{"compound": "fully H-covered Si(111) (one terminal H per top Si)", "system": "C atom (in C2H5; bonded to 2 H and C, and to Si of the surface) of reacted C2H4 (turned into C2H5 (with H from the slab, on Si)), areal coverage of 0.87 per square nanometer", "method": "r²SCAN+rVV10", "remark": "other products may be lower", "C-H bond distance [Å]": 1.10, "bond distance R(C–C) [Å]": 1.53, "carbon–silicon bond distance to the surface [Å]": 1.90, "vertical position with respect to the top non-H surface atom prior to adsorption [Å]": 2.0}
{"compound": "clean (110) surface of NiAl", "system": "C atom (bonded to 3 H and C; one of 2 alike) of intact adsorbed SiH3(NEt2), areal coverage of 1.08 per square nanometer", "method": "r²SCAN+rVV10", "C-H bond distance [Å]": 1.09, "bond distance R(C–C) [Å]": 1.52, "vertical position with respect to the top non-H surface atom prior to adsorption [Å]": 3.4}